{"formula": "rhombohedral Pd6Sr2Si", "sg": "No. 166", "case": "(0001) surface plane", "xc": "DFT-r2SCAN", "work function φ [eV]": 4.34}
{"formula": "triclinic Zn4Ru30MgSi", "sg": "No. 2", "xc": "DFT-r2SCAN", "mass per unit volume [g/cm^3]": 11.37, "decomposition energy (negative if stable) [meV/atom]": 57, "crystal binding energy relative to isolated atoms [eV atom⁻¹]": 5.61, "density of states at the Fermi level [per eV per atom]": 0.73}